Compound  Case  Theory  Remark  Result
the aqueous equilibrium [TiO(OH)3]⁻ + H2O ⇌ [TiO(OH)4]²⁻ + H⁺  -  PBE0-D3(BJ)/SMD//B3LYP-D4 with no outer waters and a literature proton hydration energy  the same calculation in ωB97M-V/SMD missed its lab check; the method's mean absolute error on like measurements is 4.1 log units  acid dissociation constant (pKa) at 25 °C 21.7
[Ni(H3SiO4)(H2O)5]⁺(aq) = [Ni(H3SiO4)(OH)(H2O)4](aq) + H⁺(aq)  ligand, in any protonation state: silicate  PBE0-D3(BJ)/SMD//B3LYP-D4 with 12 explicit outer waters  the same calculation in ωB97M-V/SMD missed its lab check; the method's mean absolute error on like measurements is 2.2 log units  acid dissociation constant (pKa) at 25 °C 7.3
ionization of the monoanion [BF2(OH)2]⁻ to the dianion [BOF2(OH)]²⁻ and H⁺ in aqueous media  -  LC-ωPBE-D3(BJ)/SMD//B3LYP-D4 with no outer waters and a literature proton hydration energy  the same calculation in ωB97M-V/SMD missed its lab check; the method's mean absolute error on like measurements is 4.1 log units  acid dissociation constant (pKa) at 25 °C 30.1
reaction [Hf(H3SiO4)(OH)3(H2O)2](aq) ⇌ [Hf(H3SiO4)(OH)4(H2O)]⁻(aq) + H⁺(aq)  ligand, in any protonation state: silicate  PBE0-D3(BJ)/SMD//B3LYP-D4 with 12 explicit outer waters  the same calculation in ωB97M-V/SMD missed its lab check; the method's mean absolute error on like measurements is 2.2 log units  acid dissociation constant (pKa) at 25 °C 4.4
reaction [CoF3(H2O)3](aq) ⇌ [CoF3(OH)(H2O)2]⁻(aq) + H⁺(aq)  -  ωB97M-V/SMD//B3LYP-D4 with 12 explicit outer waters  this method missed its lab check; the method's mean absolute error on like measurements is 1.6 log units; a species may have a lower form; a structure keeps a stray imaginary mode  acid dissociation constant (pKa) at 25 °C 8.5; Δ_rG° at 25 °C 48.3 kJ/mol
[Cu(C2H3N3)(H2O)5]2+ = [Cu(C2H2N3)(H2O)5]+ + H+ (aqueous)  ligand, in any protonation state: 1,2,4-triazole  r2SCAN-D4/SMD//B3LYP-D4 with 12 explicit outer waters  the same calculation in ωB97M-V/SMD missed its lab check; the method's mean absolute error on like measurements is 2.6 log units  acid dissociation constant (pKa) at 25 °C 2.7
[Ni(C2H4NO2)(H2O)4]⁺(aq) = [Ni(C2H4NO2)(OH)(H2O)3](aq) + H⁺(aq)  ligand, in any protonation state: glycinate  ωB97M-V/SMD//B3LYP-D4 with no outer waters and a literature proton hydration energy  this method missed its lab check; the method's mean absolute error on like measurements is 4.1 log units  acid dissociation constant (pKa) at 25 °C 12.8; Δ_rG° at 25 °C 73.3 kJ/mol
dissociation equilibrium [Al(OH)(H2O)5]²⁺ ⇄ H⁺ + [Al(OH)2(H2O)3]⁺ + H2O in aqueous medium  -  PBE0-D3(BJ)/SMD//B3LYP-D4 with 12 explicit outer waters  the same calculation in ωB97M-V/SMD missed its lab check; the method's mean absolute error on like measurements is 2.2 log units  acid dissociation constant (pKa) at 25 °C 4.6
[Zn(C2HO4)(H2O)4]⁺(aq) = [Zn(C2O4)(H2O)4](aq) + H⁺(aq)  ligand, in any protonation state: oxalate  DLPNO-CCSD(T)/CBS//B3LYP-D4 plus ωB97M-V/SMD solvation with no outer waters and a literature proton hydration energy  the same calculation in ωB97M-V/SMD missed its lab check; the method's mean absolute error on like measurements is 4.4 log units  acid dissociation constant (pKa) at 25 °C 0.0
reaction [Ni(C6H4O2)(H2O)4](aq) ⇌ [Ni(C6H4O2)(OH)(H2O)3]⁻(aq) + H⁺(aq)  ligand, in any protonation state: catecholate  ωB97M-V/SMD//B3LYP-D4 with 12 explicit outer waters  this method missed its lab check; the method's mean absolute error on like measurements is 1.6 log units  acid dissociation constant (pKa) at 25 °C 12.6; Δ_rG° at 25 °C 71.7 kJ/mol
acid dissociation equilibrium H2O2 ⇌ H⁺ + HO2⁻ in aqueous solution  ligand, in any protonation state: peroxide  PBE0-D3(BJ)/SMD//B3LYP-D4 with no outer waters and a literature proton hydration energy  the same calculation in ωB97M-V/SMD missed its lab check; the method's mean absolute error on like measurements is 3.8 log units  acid dissociation constant (pKa) at 25 °C 19.9
acid dissociation equilibrium C2H4O2 ⇌ H⁺ + C2H3O2⁻ in aqueous solution  ligand, in any protonation state: acetate  LC-ωPBE-D3(BJ)/SMD//B3LYP-D4 with no outer waters and a literature proton hydration energy  the same calculation in ωB97M-V/SMD missed its lab check; the method's mean absolute error on like measurements is 3.8 log units  acid dissociation constant (pKa) at 25 °C 9.0
ionization equilibrium [Pb(HO2)(H2O)4]⁺ ⇌ H⁺ + [Pb(HO2)(OH)(H2O)2] + H2O in aqueous media  ligand, in any protonation state: peroxide  LC-ωPBE-D3(BJ)/SMD//B3LYP-D4 with no outer waters and a literature proton hydration energy  the same calculation in ωB97M-V/SMD missed its lab check; the method's mean absolute error on like measurements is 4.1 log units  acid dissociation constant (pKa) at 25 °C 8.2
[CrCl(H2O)5]2+ = [CrCl(OH)(H2O)4]+ + H+ (aqueous)  -  PBE0-D3(BJ)/SMD//B3LYP-D4 with no outer waters and a literature proton hydration energy  the same calculation in ωB97M-V/SMD missed its lab check; the method's mean absolute error on like measurements is 4.1 log units  acid dissociation constant (pKa) at 25 °C -0.5
reaction [RuF3(H2O)3](aq) ⇌ [RuF3(OH)(H2O)2]⁻(aq) + H⁺(aq)  -  r2SCAN-D4/SMD//B3LYP-D4 with no outer waters and a literature proton hydration energy  the same calculation in ωB97M-V/SMD missed its lab check; the method's mean absolute error on like measurements is 4.0 log units  acid dissociation constant (pKa) at 25 °C 6.2
ionization equilibrium [Co(CH2N5)(H2O)5]⁺ ⇌ H⁺ + [Co(CH2N5)(OH)(H2O)3] + H2O in aqueous media  ligand, in any protonation state: 5-aminotetrazolate  ωB97M-V/C-PCM//B3LYP-D4 with no outer waters and a literature proton hydration energy  the same calculation in ωB97M-V/SMD missed its lab check  acid dissociation constant (pKa) at 25 °C 8.8